DFT results

1. Si40O40N18C10H14 model of amorphous SiOCN with 11 at.% hydrogen, one He atom, at rest in the lowest-energy site of one cell, centered 2.88 Å from the nearest atom of the pristine glass, shortest contact He–H 2.87 Å: r²SCAN+rVV10 (remark: the glass is a bond-switching model) He Bader charge -0.01 e, maximum host-atom displacement 0.04 angstrom, glass strain energy 0.00 eV
2. organosilicate glass (SiCOH) with one methyl group to three Si (modelled as Si30C10O55H30), one He atom, at one cell's bottleneck, in a ring of 9 Si and 9 O atoms, centred 2.13 Å from the nearest atom of the undisturbed glass, closest contact He to H 2.21 Å, at the transition state: r²SCAN+rVV10 (remark: the glass is a bond-switching model; the top is approximate, as no saddle converged) He Bader charge -0.02 e, maximum host-atom displacement 0.15 angstrom, glass strain energy 0.01 eV
3. Si3N4 in non-crystalline form, one He atom, at rest in the lowest-energy site of one cell, centered 2.7 Å from the nearest atom of the pristine glass, shortest contact He–N 2.72 Å: r²SCAN+rVV10 (remark: a learned potential made the glass) He Bader charge -0.03 e, maximum host-atom displacement 0.03 angstrom, glass strain energy 0.00 eV
4. densified non-crystalline SiO2, one He atom, at the transition state in the bottleneck of one simulation cell, within a ring of 8 Si and 8 O, centered 1.91 Å from the nearest atom of the unperturbed glass, shortest contact He···O 2.16 Å: r²SCAN+rVV10 (remark: the glass is a bond-switching model) He Bader charge -0.02 e, maximum host-atom displacement 0.27 angstrom, glass strain energy 0.13 eV
5. indium arsenide (F-43m), interstitial He atom at a coherent twin interface on the (111) plane, twinned by rotation, not reflection, net charge 0: DFT (r2SCAN) QTAIM charge of He at the energetically most favorable site in the fault -0.06 e, nearest-neighbor distance of He at the most stable fault site 2.829 angstrom, QTAIM charge of He at a site remote from the fault -0.07 e, shortest interatomic distance to He at a site far from the fault 2.703 angstrom, relaxation volume far from the fault 4.0 Å^3
6. TiO2 in non-crystalline form, one He atom, at rest in the lowest-energy site of one cell, centered 2.35 Å from the nearest atom of the pristine glass, shortest contact He–O 2.41 Å: r²SCAN+rVV10 (remark: a learned potential made the glass) He Bader charge -0.02 e, maximum host-atom displacement 0.06 angstrom, glass strain energy 0.01 eV
7. HfO2 in non-crystalline form, one He atom, at rest in the lowest-energy site of one cell, centered 2.35 Å from the nearest atom of the pristine glass, shortest contact He–O 2.40 Å: r²SCAN+rVV10 (remark: a learned potential made the glass) He Bader charge -0.03 e, maximum host-atom displacement 0.06 angstrom, glass strain energy 0.01 eV
8. boron nitride (F-43m), interstitial helium at an intrinsic stacking fault on the (111) plane, q = 0: DFT (r2SCAN) QTAIM charge of He at the energetically most favorable site in the fault -0.08 e, nearest-neighbor distance of He at the most stable fault site 1.673 angstrom, QTAIM charge of He at a site remote from the fault -0.09 e, shortest interatomic distance to He at a site far from the fault 1.621 angstrom, relaxation volume far from the fault 4.1 Å^3